{"formula": "Ga₂AsSb(001) covered by YCu₂", "xc": "r2SCAN meta-GGA", "interface energy [J/m²]": -0.68}
{"formula": "O-terminated diamond(111) covered by Mo", "xc": "r2SCAN meta-GGA", "interface energy [J/m²]": -3.86}
{"formula": "Nb4N5 on BAs(110)", "xc": "r2SCAN meta-GGA", "interface energy [J/m²]": 1.87}
{"formula": "6H-SiC(0001) covered by V₂AlC", "xc": "r2SCAN meta-GGA", "interface energy [J/m²]": 0.14}
{"formula": "InAs(100) covered by BaGe", "xc": "r2SCAN meta-GGA", "interface energy [J/m²]": -0.57}
{"formula": "Cr3Ga on ZnTe(001)", "xc": "r2SCAN meta-GGA", "interface energy [J/m²]": 1.62}
{"formula": "PdCoO2 on 6H-SiC(000-1)", "xc": "r2SCAN meta-GGA", "interface energy [J/m²]": -2.61}
{"formula": "SrVO3 on diamond(110)", "xc": "r2SCAN meta-GGA", "interface energy [J/m²]": 3.37}
{"formula": "ScSe on AlGaN2(000-1)", "xc": "r2SCAN meta-GGA", "interface energy [J/m²]": -0.30}
{"formula": "Si(100) covered by Ni₃Si", "xc": "r2SCAN meta-GGA", "interface energy [J/m²]": 0.80}
{"formula": "InGaP₂(110) covered by TiAl₃", "xc": "r2SCAN meta-GGA", "interface energy [J/m²]": 0.57}
{"formula": "ScCo on Si(001)", "xc": "r2SCAN meta-GGA", "interface energy [J/m²]": -0.52}
{"formula": "O-terminated diamond(110) covered by W₂B", "xc": "r2SCAN meta-GGA", "interface energy [J/m²]": -0.19}
{"formula": "GaN(0001) covered by V₂AlC", "xc": "r2SCAN meta-GGA", "interface energy [J/m²]": 0.98}
{"formula": "β-Ga₂O₃(010) covered by Cu", "xc": "r2SCAN meta-GGA", "interface energy [J/m²]": 2.19}
{"formula": "Hf2Ga3 on Ge(001)", "xc": "r2SCAN meta-GGA", "interface energy [J/m²]": 0.90}